{"formula": "Cs₈Mg₄Sb₃AsI₄", "sg": "P1, no. 1", "xc": "AM05", "remark": "doubtful: it includes the strain energy of another functional's geometry", "energy of mixing from Cs2MgAsI and Cs2MgSbI in the Ima2 structure [meV/atom]": 0.175}
{"formula": "Cs₄Mg₂SbAsI₂", "sg": "P1, no. 1", "xc": "AM05", "remark": "doubtful: it includes the strain energy of another functional's geometry", "energy of mixing from Cs2MgAsI and Cs2MgSbI in the Ima2 structure [meV/atom]": -0.543}